At the time-dependent r2SCAN level, CdZnSi2P4 (I-4, tetragonal) shows a main peak position of the TDDFT energy-loss function of 17.4 eV. At the time-dependent r2SCAN level, In2AlP3 (I-4m2, tetragonal) shows a main peak position of the TDDFT energy-loss function of 14.9 eV. According to time-dependent r2SCAN, GaTa4Te4Se4 (F-43m, cubic) has a main peak position of the TDDFT energy-loss function of 18.9 eV. At the time-dependent r2SCAN level, Ra2MnS3 (Pnma) shows a main peak position of the TDDFT energy-loss function of 22.8 eV. According to time-dependent r2SCAN, V2Si2O7 (Fd-3m, cubic) has a main peak position of the TDDFT energy-loss function of 29.6 eV. According to time-dependent r2SCAN, AlTiN2 (P4/mmm, tetragonal) has a main peak position of the TDDFT energy-loss function of 25.0 eV. According to time-dependent LDA, Si2BAs (I-42d, tetragonal) has a main peak position of the TDDFT energy-loss function of 18.7 eV. According to time-dependent r2SCAN, Cr3BO6 (Pnma, orthorhombic) has a main peak position of the TDDFT energy-loss function of 27.4 eV. According to time-dependent r2SCAN, MoCr2B4 (Immm, orthorhombic) has a main peak position of the TDDFT energy-loss function of 25.5 eV. According to time-dependent r2SCAN, Y3U2Ru4 (C2/m, monoclinic) has a main peak position of the TDDFT energy-loss function of 16.1 eV. At the time-dependent r2SCAN level, CaIr2Si2 (I4/mmm) shows a main peak position of the TDDFT energy-loss function of 20.7 eV. At the time-dependent r2SCAN level, GdNbRu2 (P4/mmm, tetragonal) shows a main peak position of the TDDFT energy-loss function of 23.3 eV. According to time-dependent r2SCAN, Ag2FeGeSe4 (Pmn21, orthorhombic) has a main peak position of the TDDFT energy-loss function of 17.2 eV. At the time-dependent r2SCAN level, Mg3Fe3(PO4)4 (P1, triclinic) shows a main peak position of the TDDFT energy-loss function of 23.4 eV. According to time-dependent r2SCAN, BaZnMoF7 (P21/c) has a main peak position of the TDDFT energy-loss function of 26.5 eV. According to time-dependent r2SCAN, Mn2SiS4 olivine has a main peak position of the TDDFT energy-loss function of 19.8 eV. At the time-dependent LDA level, IrAl5 (I4/mcm, tetragonal) shows a main peak position of the TDDFT energy-loss function of 16.8 eV. According to time-dependent r2SCAN, Mo3Si4 (I4/mmm, tetragonal) has a main peak position of the TDDFT energy-loss function of 22.0 eV. At the time-dependent r2SCAN level, TiMoN2 (Pmmn, orthorhombic) shows a main peak position of the TDDFT energy-loss function of 27.5 eV. At the time-dependent r2SCAN level, GdAl2 (Fd-3m) shows a main peak position of the TDDFT energy-loss function of 14.8 eV. According to time-dependent LDA, CoOsS4 (P21/c, monoclinic) has a main peak position of the TDDFT energy-loss function of 24.6 eV. According to time-dependent r2SCAN, Sc2Fe2Si2C (C2/m) has a main peak position of the TDDFT energy-loss function of 19.1 eV. At the time-dependent r2SCAN level, ordered TiGe0.5Si1.5 (C2221, orthorhombic) shows a main peak position of the TDDFT energy-loss function of 19.1 eV. According to time-dependent r2SCAN, Pt5ZnAs (P4/mmm) has a main peak position of the TDDFT energy-loss function of 28.8 eV. According to time-dependent r2SCAN, MnFeGa (Pnma) has a main peak position of the TDDFT energy-loss function of 19.4 eV. At the time-dependent r2SCAN level, GdNpTe4 (Imm2, orthorhombic) shows a main peak position of the TDDFT energy-loss function of 16.4 eV. At the time-dependent r2SCAN level, Li4NiAl4Si4 (P-43m, cubic) shows a main peak position of the TDDFT energy-loss function of 15.4 eV. At the time-dependent r2SCAN level, CsNb4O5F (P4/mmm, tetragonal) shows a main peak position of the TDDFT energy-loss function of 24.8 eV. According to time-dependent r2SCAN, beta-manganese(II) sulfide (F-43m, cubic) has a main peak position of the TDDFT energy-loss function of 18.9 eV. At the time-dependent LDA level, Hf4CN3 (R-3m) shows a main peak position of the TDDFT energy-loss function of 22.6 eV. According to time-dependent r2SCAN, rock-salt strontium sulphide has a main peak position of the TDDFT energy-loss function of 13.3 eV. According to time-dependent r2SCAN, Na3RuH7 (P42/mnm, tetragonal) has a main peak position of the TDDFT energy-loss function of 15.4 eV.